Calculated properties

formula	symmetry	case	functional	remark	result
Pd2Pt6In	Imm2	+1.5% biaxial strain in the (100) plane	r2SCAN meta-GGA	-	longest distance from In to its first shell of neighbours 2.884 Å; strain normal to the (100) plane -2.195 %
orthorhombic Co<sub>6</sub>Fe<sub>3</sub>Al<sub>2</sub>In	Immm, orthorhombic	-	DFT (PBEsol)	-	longest distance from In to its first shell of neighbours 2.874 Å
monoclinic In<sub>6</sub>S<sub>7</sub>	P2<sub>1</sub>/m, monoclinic	+0.75% (001) biaxial strain	r2SCAN meta-GGA	-	longest distance from In to its first shell of neighbours 3.112 Å; strain normal to the (001) plane -0.796 %
monoclinic In<sub>2</sub>AlTeSe<sub>2</sub>	Cm, monoclinic	-1% (001) biaxial strain	HSE06+D3	-	longest distance from In to its first shell of neighbours 2.799 Å; strain normal to the (001) plane 0.642 %
orthorhombic MgRuIn	Amm2, orthorhombic	-3.6% (001) biaxial strain	r2SCAN meta-GGA	-	longest distance from In to its first shell of neighbours 3.602 Å; strain normal to the (001) plane 2.911 %
orthorhombic InB<sub>3</sub>N<sub>3</sub>P	Amm2, orthorhombic	under an applied pressure of 6 GPa	DFT (PBEsol)	-	longest distance from In to its first shell of neighbours 2.184 Å; change in volume -12.87 %
orthorhombic IrIn<sub>2</sub>	Fddd, orthorhombic	-1.5% strain applied along the [100] axis	r2SCAN meta-GGA	doubtful: the result may have an error that comes from the set-up or the analysis	longest distance from In to its first shell of neighbours 3.155 Å
orthorhombic CuAu<sub>5</sub>In<sub>2</sub>	Pmm2, orthorhombic	+1% (010) biaxial strain	r2SCAN meta-GGA	-	longest distance from In to its first shell of neighbours 3.056 Å; strain normal to the (010) plane -1.515 %
In2Au4BiSb	Amm2	+1.6% uniaxial strain along [010]	r2SCAN meta-GGA	-	longest distance from In to its first shell of neighbours 3.254 Å; mean transverse strain -0.662 %
In5BAs6	Pm	-1% biaxial strain in the (001) plane	r2SCAN meta-GGA	-	longest distance from In to its first shell of neighbours 2.730 Å; strain normal to the (001) plane 0.544 %
brownmillerite Sr<sub>2</sub>In<sub>2</sub>O<sub>5</sub>	-	-1% strain applied along the [010] axis	HSE06 hybrid DFT	-	longest distance from In to its first shell of neighbours 2.271 Å; mean transverse strain 0.329 %
orthorhombic InS	Pnnm, orthorhombic	+3% strain applied along the [100] axis	HSE06 hybrid DFT	-	longest distance from In to its first shell of neighbours 2.806 Å; mean transverse strain -0.421 %
monoclinic InAl<sub>2</sub>P<sub>3</sub>	C2/m, monoclinic	under an applied pressure of 0.5 GPa	r2SCAN meta-GGA	-	longest distance from In to its first shell of neighbours 2.664 Å; change in volume -0.659 %
orthorhombic Hf<sub>3</sub>InO	Cmcm, orthorhombic	-3% (001) biaxial strain	r2SCAN meta-GGA	-	longest distance from In to its first shell of neighbours 3.166 Å; strain normal to the (001) plane 2.627 %
triclinic In<sub>4</sub>ZrTe<sub>4</sub>	P-1, triclinic	-1% strain applied along the [001] axis	DFT (PBEsol)	-	longest distance from In to its first shell of neighbours 3.836 Å; mean transverse strain 0.337 %
orthorhombic InAlPAs	Pmm2, orthorhombic	+3% strain applied along the [001] axis	DFT (PBEsol)	-	longest distance from In to its first shell of neighbours 2.611 Å; mean transverse strain -0.995 %